Simulation summary

Calculations on an adlayer of OH on Co/Si-terminated CoSi2(110) (1.21 nm² cell) with r2SCAN+rVV10//rev-vdW-DF2 (remark: not checked against measurements; lies above a mixture of thinner and denser layers in rev-vdW-DF2) yield a mean formation energy per adsorbate (4.9 per nm², against H2O(g) and H2(g)) of -1.10 eV and a mean formation energy per adsorbate (6.6 per nm², against H2O(g) and H2(g)) of -1.07 eV.
With rev-vdW-DF2, we obtain for Mo(110) with an adlayer of Cl atoms (surface cell area 1.12 nm²) (remark: at best metastable in rev-vdW-DF2; a forced packing, past saturation) a mean formation energy per adsorbate (14.3 per nm², against Cl2(g)) of -1.71 eV.
With r2SCAN+rVV10//rev-vdW-DF2, we obtain for W(110) with an adlayer of Cl atoms (surface cell area 1.14 nm²) a mean formation energy per adsorbate (12.3 per nm², against Cl2(g)) of -2.30 eV and a mean formation energy per adsorbate (14.1 per nm², against Cl2(g)) of -1.86 eV.
Calculations on an adlayer of atomic C on Si-terminated NiSi2(111) (1.15 nm² cell) with optB88-vdW//rev-vdW-DF2 (remark: not checked against measurements; the surface itself rearranges; may be far too high, as forms that rebuild the surface were set aside) yield a mean formation energy per adsorbate (7.8 per nm², against CH4(g) and H2(g)) of 2.34 eV.
With RPBE//rev-vdW-DF2, we obtain for acac adlayer/NiSi(111) (Ni/Si termination) (1.16 nm² cell, acac: acetylacetonate) (remark: not checked against measurements; a wider cell binds a lone adsorbate more strongly) a mean formation energy per adsorbate (0.9 per nm², against CH4(g), H2O(g) and H2(g)) of 5.45 eV.
Calculations on acac adlayer/IrAl(110) (Al/Ir termination) (1.02 nm² cell, acac: acetylacetonate) with rev-vdW-DF2 (remark: not checked against measurements; lies above a mixture of thinner and denser layers in rev-vdW-DF2) yield a mean formation energy per adsorbate (3.9 per nm², against CH4(g), H2O(g) and H2(g)) of 4.63 eV.
With r2SCAN+rVV10//rev-vdW-DF2, we obtain for an adlayer of CHC on Pt(111) (1.29 nm² cell) (remark: the surface itself rearranges; at best metastable in rev-vdW-DF2; may be far too high, as forms that rebuild the surface were set aside) a mean formation energy per adsorbate (7.0 per nm², against CH4(g) and H2(g)) of 3.58 eV and a mean formation energy per adsorbate (7.8 per nm², against CH4(g) and H2(g)) of 3.91 eV.
With rev-vdW-DF2, we obtain for Si-terminated MnP-type RhSi(011) with an adlayer of NH2 (axes b < a < c) (surface cell area 1.58 nm²) (remark: not checked against measurements; the surface itself rearranges; may be far too high, as forms that rebuild the surface were set aside) a mean formation energy per adsorbate (13.9 per nm², against NH3(g) and H2(g)) of -0.09 eV.
With RPBE//rev-vdW-DF2, we obtain for an adlayer of atomic Ti on Si-terminated C49-TiSi2(021) (axes a < c < b) (1.36 nm² cell) (remark: not checked against measurements) a mean formation energy per adsorbate (0.7 per nm², against Ti(s)) of -0.48 eV and a mean formation energy per adsorbate (3.7 per nm², against Ti(s)) of -0.26 eV.
Calculations on an adlayer of atomic Cl on Ni(111) (0.85 nm² cell) with optB88-vdW//rev-vdW-DF2 (remark: not checked against measurements) yield a mean formation energy per adsorbate (1.2 per nm², against Cl2(g)) of -2.23 eV, a mean formation energy per adsorbate (3.5 per nm², against Cl2(g)) of -2.23 eV, a mean formation energy per adsorbate (4.7 per nm², against Cl2(g)) of -2.22 eV, a mean formation energy per adsorbate (5.9 per nm², against Cl2(g)) of -2.16 eV, a mean formation energy per adsorbate (7.1 per nm², against Cl2(g)) of -2.08 eV and a mean formation energy per adsorbate (8.3 per nm², against Cl2(g)) of -2.01 eV.
Calculations on CH3CH(CH2)CH3 on RhAl(110) with mixed Al/Rh termination (surface cell area 1.01 nm²) with rev-vdW-DF2 (remark: not checked against measurements; lies above a mixture of thinner and denser layers in rev-vdW-DF2) yield a mean formation energy per adsorbate (2.0 per nm², against CH4(g) and H2(g)) of 2.28 eV.
With optB88-vdW//rev-vdW-DF2, we obtain for an adlayer of CHC on Rh(211) (1.07 nm² cell) a mean formation energy per adsorbate (7.5 per nm², against CH4(g) and H2(g)) of 2.43 eV.
Calculations on the CH3O adlayer on the Al-terminated RuAl(100) surface (surface cell area 1.07 nm²) with rev-vdW-DF2 (remark: not checked against measurements; the surface itself rearranges) yield a mean formation energy per adsorbate (9.3 per nm², against CH4(g), H2O(g) and H2(g)) of -0.14 eV.
Calculations on CH on HfN(100) with mixed Hf/N termination (surface cell area 1.03 nm²) with optB88-vdW//rev-vdW-DF2 (remark: not checked against measurements; lies above a mixture of thinner and denser layers in rev-vdW-DF2; the program warned about an electronic state) yield a mean formation energy per adsorbate (3.9 per nm², against CH4(g) and H2(g)) of 1.98 eV.
With r2SCAN+rVV10//rev-vdW-DF2, we obtain for an adlayer of CHC on N/Ti-terminated TiN(100) (1.07 nm² cell) (remark: not checked against measurements) a mean formation energy per adsorbate (0.9 per nm², against CH4(g) and H2(g)) of 4.27 eV and a mean formation energy per adsorbate (3.7 per nm², against CH4(g) and H2(g)) of 4.42 eV.
With r2SCAN+rVV10//rev-vdW-DF2, we obtain for an adlayer of N(CH3)2 on Si-terminated hexagonal MoSi2(10-11) (1.07 nm² cell) (remark: not checked against measurements; the surface itself rearranges) a mean formation energy per adsorbate (3.7 per nm², against CH4(g), NH3(g) and H2(g)) of 1.26 eV, a mean formation energy per adsorbate (4.7 per nm², against CH4(g), NH3(g) and H2(g)) of 1.38 eV, a mean formation energy per adsorbate (5.6 per nm², against CH4(g), NH3(g) and H2(g)) of 1.58 eV and a mean formation energy per adsorbate (6.6 per nm², against CH4(g), NH3(g) and H2(g)) of 2.00 eV.